Computed values

With DD-PBE0 on HSE06 geometries, we obtain for a N–Hf defect pair (N(O)–Hf(Y)) in bixbyite yttrium sesquioxide (charge +1, spin 1/2, on the Y site with 6 O at a mean 2.28 Å, about C1 symmetry, nucleus: Y with 5 O at 2.21 to 2.31 Å and 1 N at 2.50 Å, 2.5 Å from the atom with the most spin) (remark: the isotropic part lacks core polarization) an isotropic part of the ⁸⁹Y hyperfine tensor of -17.4 MHz and a ⁸⁹Y dipolar hyperfine coupling constant T (A∥ = A_iso + 2T) of -5.73 MHz.